We ran PBEsol on a Rh substitutional on Nb (RhNb) in NbO (niobium monoxide) (space group Pm-3m, No. 221) (16.7% Rh) and found that its density of states within about 0.4 eV of the Fermi level is 0.380 states/eV per atom.
When a neutral Ge vacancy (VGe) in BaAuGe (space group P6<sub>3</sub>/mmc, No. 194) (24-atom cell) is calculated with r2SCAN, the mean outward shift of the defect site's first shell of neighbours is 0.224 Å and the largest shift of a host atom is 0.224 Å.
We ran HSE06 on a two-dimensional structure of SnSb<sub>3</sub>Te<sub>6</sub> (remark: doubtful) and found that its density of states within about 0.4 eV of the Fermi level is 0.289 states/eV per atom.
We ran HSE06 on La<sub>2</sub>CuZn<sub>4</sub>Al<sub>3</sub> (space group P-4m2, No. 115) and found that its density of states within about 0.4 eV of the Fermi level is 0.395 states/eV per atom.
When HfTi<sub>3</sub>VN<sub>5</sub> (space group Cm, No. 8) is calculated with mBEEF, the density of states within about 0.4 eV of the Fermi level is 0.397 states/eV per atom.
When a thin film exposing the (010) face of Ba<sub>3</sub>IrO<sub>6</sub> (about 12 Å thick (on the ordered crystal's own axes)) is calculated with r2SCAN (remark: not the ground state), the ionization energy is 3.88 eV.
When a thin film exposing the (001) face of TiIn (about 10 Å thick ({10-10} on the underlying hexagonal axes), with Ga for the outermost In) is calculated with r2SCAN, the density of states within about 0.2 eV of the Fermi level is 0.633 states/eV per atom, the spin polarisation near the Fermi level is 23.74 % and the largest spin moment on one atom is 1.302 μB.
We ran HSE06 on a (10-10)-oriented surface of Mg<sub>3</sub>La<sub>3</sub>Au<sub>2</sub>In (space group P-62m, No. 189) (19.6 Å film) and found that its density of states within about 0.2 eV of the Fermi level is 0.641 states/eV per atom.
When Pt8Ga (space group I4/mmm) is calculated with r2SCAN, the density of states within about 0.2 eV of the Fermi level is 0.920 states/eV per atom.
When Ge substituting for Si (3-fold site) in Sc3Cu4Si4 (space group C2/m) (1 in 12) is calculated with r2SCAN, the substitution energy is 0.02 eV.
When Ba<sub>4</sub>Pd<sub>8</sub>As<sub>4</sub>BiSb<sub>3</sub> (space group Amm2, No. 38) is calculated with PET-OMat-S (machine-learned potential), the volume is 23.8 Å³/atom.
We ran r²SCAN+rVV10 on the (110) surface of CaAg2TeSe4 (space group Imma) (5.7 Å film) and found that its ionization energy is 5.27 eV.
When a neutral Fe vacancy (VFe) in Mg<sub>2</sub>Fe<sub>3</sub>P (space group R-3m, No. 166) (24-atom cell) is calculated with PBEsol (remark: not the ground state), the density of states within about 0.4 eV of the Fermi level is 0.782 states/eV per atom, the spin polarisation near the Fermi level is -34.06 %, the net spin moment of the cell is 17.07 μB and the largest spin moment on one atom is 1.731 μB.
We ran optB88-vdW on Ca2Cu2AsSb (space group P-6m2) (remark: doubtful: the average over energy may be far from the value at the Fermi level itself, and can even change the other way) and found that its density of states within about 0.4 eV of the Fermi level is 0.248 states/eV per atom.
We ran r²SCAN+SOC on a Sn substitutional on Ca (SnCa) in Ca<sub>2</sub>CuO<sub>3</sub> (dicalcium cuprate) (space group Immm, No. 71) (1 in 10) (remark: doubtful: it includes the strain energy of another functional's geometry) and found that its substitution energy is 5.11 eV.
When MgLa<sub>3</sub>Ce<sub>3</sub>Sn (space group P-4m2, No. 115) is calculated with HSE06, the calculated band gap is 0.00 eV.